DFT results

1. GeSb2Se2Te2, neutral Te vacancy (3-fold site) in a sheet, 28-atom cell: DFT (r2SCAN) vertical height h between the lowest and highest atoms 10.86 Å, average outward movement of the atoms coordinating the defect site -0.162 Å, maximum atomic displacement in the host lattice 0.399 Å
2. tin platinum selenide (SnPtSe4), neutral V_Se (next to 1 Pt and 2 Sn) in a sheet, 36-atom simulation cell, biaxially strained in-plane by -2%: DFT (PBEsol) vertical height h between the lowest and highest atoms 3.429 Å, average outward movement of the atoms coordinating the defect site 0.114 Å, maximum atomic displacement in the host lattice 0.586 Å
3. Bi2Se3, Sb substituting for Se (3-fold site) in a sheet, 8.33% Sb: DFT (PBEsol) vertical height h between the lowest and highest atoms 7.299 Å, avg. dopant–NN distance (3 neighbors) 2.994 Å, ΔA_atom/A_atom 0.160 %
4. In2SbI, Se substituting for I in a sheet, 25% Se: DFT (r2SCAN) vertical height h between the lowest and highest atoms 5.702 Å, avg. dopant–NN distance (3 neighbors) 2.727 Å, ΔA_atom/A_atom -7.320 %